First-principles data

compound	symmetry	system	method	cell volume per atom [Å³/atom]
Mg3Zn5O8	Pm	-1% uniaxial strain along [001]	MACE-MPA-0 (machine-learned potential)	12.3